With a mean-field microkinetic model on RPBE//rev-vdW-DF2 (worse than guessing on published processes), we obtain for thermal ALD of Rh on Rh(211) from Rh(acac)(CO)2, then O3 (doses: 10 Pa for 2 s then 100 Pa for 10 s, with 5 s purges, acac: acetylacetonate) (remark: this model missed its lab check; every site acts as a step edge in the model; the precursor already loosens a ligand as it lands; the model has no sink for the precursor's carbon, so any that stays limits growth; saturation is unsure, as dense layers rebuild the surface; self-limited growth) a net Rh deposition per ALD cycle at 100 °C of 1.4 atoms/nm², a net Rh deposition per ALD cycle at 200 °C of 5.4 atoms/nm² and a net Rh deposition per ALD cycle at 300 °C of 5.5 atoms/nm².